DFT results

a-InGaZnO<sub>4</sub>, O atom (bonded to 1 In and 2 Ga; to 2 In and 2 Ga without the defect; 2.40 Å from the defect) at an O vacancy holding two H (charge +2; as one H on metal and a hydroxyl; the missing O was bonded to 1 In and 2 Ga; nearest metals Ga at 1.9 Å, Ga at 2.1 Å, In at 2.3 Å, Zn at 2.9 Å and Zn at 3.1 Å); HSE06 on r²SCAN geometries (remark: such values missed their lab check; a learned potential made the glass; includes a lasting rearrangement of the glass); quadrupole coupling C_Q of ¹⁷O: 4.56 MHz